Simulation summary

Formula; Space group; Case; Functional; Remark; Electron effective mass [m₀]; experiment
γ-Si3N4; Fd-3m; uniaxially strained by +1.6% along [110]; GFN1-xTB (tight binding); -; 0.99; Si3N4 (amorphous): electron mass 0.5 m_e (film, approximate value)
KScTe2; P63/mmc; -; DFT-PBEsol; -; 0.59; -
C3H7PO2; P-1; P = 1 GPa; rVV10; doubtful; 5.56; -
SrNiSO6; P312; -; DFT-r2SCAN; -; 2.90; -
α-cristobalite GeO2; P41212; +2.4% equibiaxial strain in (100); AK13; -; 0.66; -
C8H10N14O4; P-1; +2% equibiaxial strain in (001); rVV10; doubtful; 4.48; -
BaZrN2; P4/nmm; +3% axial strain along [001] at fixed cross-section; DFT-HSE06; -; 0.34; -
cubic KMnCl3; -; -2% equibiaxial strain in (111); r²SCAN+rVV10; doubtful; 5.17; -
Sr4As2ClBr; P-1; at 3 GPa; DFT-r2SCAN; -; 0.35; -
SrPbCl6; R-3m; -; DFT (LDA); -; 0.30; -
GaB3N4; Imm2; P = 2 GPa; r²SCAN+D3(BJ); -; 0.52; -
KLaHf2O6; Amm2; -; DFT-PBEsol; -; 0.62; -